Formula	Space group	Method	Remark	Alloy formation enthalpy from the P2/m parent compounds Ba$_4$GeTeI$_2$ and Ba$_4$GeTeBr$_2$ [meV per atom]
monoclinic Ba$_4$GeTeIBr	#10	HSEsol	doubtful: it includes the strain energy of another functional's geometry	-7.381